Calculated properties

At the DFT (LDA) level, a Si-for-In substitution in InN (1/18 substitution) shows a lattice parameter a of 3.472 Å, a c of 5.631 Å, a doped-site bond distance d_avg, averaged over the 4 nearest neighbours of 1.790 Å and a change in average atomic volume of -2.389 %.
According to DFT-PBEsol, a Si-for-Ga substitution in trigonal ordered In0.5Ga0.5N (P3m1) (1/9 substitution) has a lattice parameter a of 3.345 Å, a c of 5.510 Å, a doped-site bond distance d_avg, averaged over the 4 nearest neighbours of 1.815 Å and a change in average atomic volume of -0.374 %.